First-principles data

We ran HSE06 (partly with r²SCAN force constants) + T-matrix and Boltzmann transport on Ni on Mg's site in MgO (Fm-3m) (neutral, 2 unpaired electrons, 1e20 defects/cm³) (remark: the same calculation in r2SCAN missed its lab check; leaves out scattering by the defect's spin or reorientation) and found that its mean phonon-defect scattering rate from the force-constant change alone (2 THz) is 0.013 ns⁻¹, its mean phonon-defect scattering rate from the force-constant change alone (3 THz) is 0.064 ns⁻¹, its mean phonon-defect scattering rate from the force-constant change alone (4 THz) is 0.19 ns⁻¹, its mean phonon-defect scattering rate from the force-constant change alone (6 THz) is 0.88 ns⁻¹, its mean phonon-defect scattering rate from the force-constant change alone (8 THz) is 5.9 ns⁻¹ and its mean phonon-defect scattering rate from the force-constant change alone (12 THz) is 12 ns⁻¹.

We ran PBEsol (partly with r²SCAN force constants) + T-matrix and Boltzmann transport on interstitial B in 3C-SiC (F-43m) (charge +3, no free-carrier scattering, 1e20 defects/cm³) (remark: the same calculation in r2SCAN missed its lab check on dopants that give free carriers; the defect's scattering is probably a little low) and found that its mean phonon-defect scattering rate from the force-constant change alone (2 THz) is 0.018 ns⁻¹, its mean phonon-defect scattering rate from the force-constant change alone (3 THz) is 0.12 ns⁻¹, its mean phonon-defect scattering rate from the force-constant change alone (4 THz) is 0.55 ns⁻¹, its mean phonon-defect scattering rate from the force-constant change alone (6 THz) is 6.3 ns⁻¹, its mean phonon-defect scattering rate from the force-constant change alone (8 THz) is 53 ns⁻¹ and its mean phonon-defect scattering rate from the force-constant change alone (12 THz) is 130 ns⁻¹.

When substitutional bismuth on the indium site (BiIn) in zinc-blende indium phosphide (F-43m, no. 216) (neutral charge state, defect density 1×10²⁰ cm⁻³) is calculated with r²SCAN + T-matrix and Boltzmann transport (remark: this method missed its lab check), the mean phonon-defect scattering rate from the force-constant change alone (0.5 THz) is 0.28 ns⁻¹, the mean phonon-defect scattering rate from the force-constant change alone (1 THz) is 7.9 ns⁻¹, the mean phonon-defect scattering rate from the force-constant change alone (1.5 THz) is 96 ns⁻¹, the mean phonon-defect scattering rate from the force-constant change alone (2 THz) is 43 ns⁻¹ and the mean phonon-defect scattering rate from the force-constant change alone (3 THz) is 15 ns⁻¹.

We ran PBEsol (partly with r²SCAN force constants) + T-matrix and Boltzmann transport on substitutional tellurium on the arsenic site (TeAs) in cubic indium arsenide (F-43m, no. 216) ([defect] = 1×10²⁰ cm⁻³, q = +1, ignoring scattering from mobile carriers) (remark: the same calculation in r2SCAN missed its lab check on dopants that give free carriers; the defect's scattering is probably a little low; the host's gap nearly or wholly closes in this functional) and found that its mean phonon-defect scattering rate from the force-constant change alone (0.5 THz) is 0.020 ns⁻¹, its mean phonon-defect scattering rate from the force-constant change alone (1 THz) is 1.8 ns⁻¹, its mean phonon-defect scattering rate from the force-constant change alone (1.5 THz) is 16 ns⁻¹ and its mean phonon-defect scattering rate from the force-constant change alone (2 THz) is 6.4 ns⁻¹.

When substitutional nickel on the gallium site (NiGa) in beta-gallium oxide (C2/m, no. 12) (octahedral Ga site, charge -1, 2 unpaired electrons, no free-carrier scattering, 1e20 defects/cm³) is calculated with HSE06 (partly with r²SCAN force constants) + T-matrix and Boltzmann transport (remark: the same calculation in r2SCAN missed its lab check on dopants that give free carriers; the defect's scattering is probably a little low; leaves out scattering by the defect's spin or reorientation; the longest shear waves are probably too slow), the mean phonon-defect scattering rate from the force-constant change alone (1 THz) is 0.040 ns⁻¹.

We ran r²SCAN + T-matrix and Boltzmann transport on nitrogen in an interstitial position (N_{i}) in carbon (C) (Fd-3m, no. 227) ([defect] = 1×10²⁰ cm⁻³, q = -1, ignoring scattering from mobile carriers) (remark: this method missed its lab check on dopants that give free carriers) and found that its mean phonon-defect scattering rate from the force-constant change alone (4 THz) is 0.094 ns⁻¹, its mean phonon-defect scattering rate from the force-constant change alone (6 THz) is 0.54 ns⁻¹, its mean phonon-defect scattering rate from the force-constant change alone (8 THz) is 2.2 ns⁻¹, its mean phonon-defect scattering rate from the force-constant change alone (12 THz) is 19 ns⁻¹, its mean phonon-defect scattering rate from the force-constant change alone (16 THz) is 73 ns⁻¹ and its mean phonon-defect scattering rate from the force-constant change alone (24 THz) is 84 ns⁻¹.

When magnesium in an interstitial position (Mg_{i}) in zinc-blende GeSi (ordered approximant, net defect charge +2 e, 1×10²⁶ defects/m³, e-ph scattering omitted) is calculated with PBEsol (partly with r²SCAN force constants) + T-matrix and Boltzmann transport (remark: the same calculation in r2SCAN missed its lab check on dopants that give free carriers; the real, disordered material conducts heat much less well), the mean phonon-defect scattering rate from the force-constant change alone (0.5 THz) is 0.0021 ns⁻¹, the mean phonon-defect scattering rate from the force-constant change alone (1 THz) is 0.042 ns⁻¹, the mean phonon-defect scattering rate from the force-constant change alone (1.5 THz) is 0.32 ns⁻¹, the mean phonon-defect scattering rate from the force-constant change alone (2 THz) is 2.7 ns⁻¹, the mean phonon-defect scattering rate from the force-constant change alone (3 THz) is 50 ns⁻¹ and the mean phonon-defect scattering rate from the force-constant change alone (4 THz) is 70 ns⁻¹.

We ran r²SCAN + T-matrix and Boltzmann transport on Au on Al's site in alpha-Al2O3 (R-3c) (charge -2, Au relaxed off the site, no free-carrier scattering, 1e20 defects/cm³) (remark: this method missed its lab check on dopants that give free carriers; the defect's scattering is probably a little low) and found that its mean phonon-defect scattering rate from the force-constant change alone (2 THz) is 1.6 ns⁻¹, its mean phonon-defect scattering rate from the force-constant change alone (3 THz) is 8.3 ns⁻¹, its mean phonon-defect scattering rate from the force-constant change alone (4 THz) is 33 ns⁻¹, its mean phonon-defect scattering rate from the force-constant change alone (6 THz) is 280 ns⁻¹, its mean phonon-defect scattering rate from the force-constant change alone (8 THz) is 200 ns⁻¹ and its mean phonon-defect scattering rate from the force-constant change alone (12 THz) is 230 ns⁻¹.

When substitutional magnesium on the gallium site (MgGa) in gallium antimonide-I ([defect] = 1×10²⁰ cm⁻³, q = -1, ignoring scattering from mobile carriers) is calculated with r²SCAN + T-matrix and Boltzmann transport (remark: this method missed its lab check on dopants that give free carriers; the defect's scattering is probably a little low), the mean phonon-defect scattering rate from the force-constant change alone (0.5 THz) is 0.069 ns⁻¹, the mean phonon-defect scattering rate from the force-constant change alone (1 THz) is 2.1 ns⁻¹, the mean phonon-defect scattering rate from the force-constant change alone (1.5 THz) is 54 ns⁻¹, the mean phonon-defect scattering rate from the force-constant change alone (2 THz) is 32 ns⁻¹ and the mean phonon-defect scattering rate from the force-constant change alone (3 THz) is 2.0 ns⁻¹.

When silicon in an interstitial position (Si_{i}) in zinc-blende aluminum phosphide ([defect] = 1×10²⁰ cm⁻³, q = +2, ignoring scattering from mobile carriers) is calculated with r²SCAN + T-matrix and Boltzmann transport (remark: this method missed its lab check on dopants that give free carriers; the defect's scattering is probably a little low; rough, as an atom is too loosely held to be harmonic), the mean phonon-defect scattering rate from the force-constant change alone (1 THz) is 3.4 ns⁻¹, the mean phonon-defect scattering rate from the force-constant change alone (1.5 THz) is 370 ns⁻¹, the mean phonon-defect scattering rate from the force-constant change alone (2 THz) is 120 ns⁻¹, the mean phonon-defect scattering rate from the force-constant change alone (3 THz) is 50 ns⁻¹, the mean phonon-defect scattering rate from the force-constant change alone (4 THz) is 110 ns⁻¹ and the mean phonon-defect scattering rate from the force-constant change alone (6 THz) is 94 ns⁻¹.

When Zn on Si's site in diamond cubic Si (Fd-3m) (charge -2, no free-carrier scattering, 1e20 defects/cm³) is calculated with PBEsol (partly with r²SCAN force constants) + T-matrix and Boltzmann transport (remark: the same calculation in r2SCAN missed its lab check on dopants that give free carriers), the mean phonon-defect scattering rate from the force-constant change alone (1 THz) is 0.065 ns⁻¹, the mean phonon-defect scattering rate from the force-constant change alone (1.5 THz) is 0.35 ns⁻¹, the mean phonon-defect scattering rate from the force-constant change alone (2 THz) is 1.3 ns⁻¹, the mean phonon-defect scattering rate from the force-constant change alone (3 THz) is 65 ns⁻¹, the mean phonon-defect scattering rate from the force-constant change alone (4 THz) is 100 ns⁻¹ and the mean phonon-defect scattering rate from the force-constant change alone (6 THz) is 64 ns⁻¹.

We ran r²SCAN + T-matrix and Boltzmann transport on substitutional sodium on the gallium site (NaGa) in zinc-blende gallium arsenide ([defect] = 1×10²⁰ cm⁻³, q = -2, ignoring scattering from mobile carriers) (remark: this method missed its lab check on dopants that give free carriers; the defect's scattering is probably a little low) and found that its mean phonon-defect scattering rate from the force-constant change alone (0.5 THz) is 0.20 ns⁻¹, its mean phonon-defect scattering rate from the force-constant change alone (1 THz) is 10 ns⁻¹, its mean phonon-defect scattering rate from the force-constant change alone (1.5 THz) is 98 ns⁻¹, its mean phonon-defect scattering rate from the force-constant change alone (2 THz) is 100 ns⁻¹, its mean phonon-defect scattering rate from the force-constant change alone (3 THz) is 67 ns⁻¹ and its mean phonon-defect scattering rate from the force-constant change alone (4 THz) is 17 ns⁻¹.